Q: What does DFT-PBE give for Ag5In3O4 (C2/m) (at 5 GPa)?
A: The calculated band gap is 0.00 eV.